DFT results

| formula | space group | theory | remark | energy of mixing ΔE_mix (reference states: PbSn3O8 and PbZr3O8, both in space group Cmmm) [meV per atom] |
|---|---|---|---|---|
| Sn2ZrPbO8 | Cmm2, No. 35 | PBE | doubtful: it includes the strain energy of another functional's geometry | 9.078 |